- orthorhombic ordered Ta0.5Nb0.5Mo3 (Amm2): DFT-r2SCAN bare Drude plasma energy 6.81 eV, smallest principal Drude plasma energy ħω_p 6.31 eV, energy of the lowest plasmon mode 11.05 eV, plasmonic FOM (−Re ε/Im ε) at 633 nm 0.09, solar energy absorption of an opaque layer 33 %, luminous transmittance T_lum for a 10 nm thin film 14 %
- monoclinic Cu3In2(PO4)4 (P21/c): DFT-r2SCAN K/G 1.94, speed of sound (longitudinal) 6.00 km s⁻¹, transverse acoustic velocity 3.31 km s⁻¹, average sound velocity 3.69 km s⁻¹, TD 482 K, κ_min 1.4 W m-1 K-1
- orthorhombic Sc3Rh4P4 (Immm): DFT-r2SCAN atomic volume 14.9 Å3/atom
- cubic HfCuZn2 (F-43m): DFT-r2SCAN ε2^inter(3 eV) 13, ε2^inter(5 eV) 11
- Mg3Ga2Cr12Se24 (I-4m2): DFT-r2SCAN Ga 4s electron count per atom (filled states) 1.1, centroid of the occupied Ga 4s PDOS (E_VBM = 0) -7.62 eV, Ga 4p electron count per atom (filled states) 1.7, Cr 3d electron count per atom (filled states) 4.7, centroid of the occupied Cr 3d PDOS (E_VBM = 0) -2.17 eV, Se 4p electron count per atom (filled states) 4.7
- tetragonal SrLa2Sn2 (P4/mbm): DFT-r2SCAN DOS at EF 0.37 per eV per atom
- tetragonal TbIrSi3 (I4mm): DFT-r2SCAN 400–700 nm absorption cross section per volume of a sphere in water in the small-particle limit 11 μm²/μm³, 700–1350 nm absorption cross section per volume of a sphere in water in the small-particle limit 4.7 μm²/μm³
- AgAu2Zn (Cmmm): DFT-r2SCAN ρλ figure of merit along the worst transport axis 11.1 ×10⁻¹⁶ Ω m²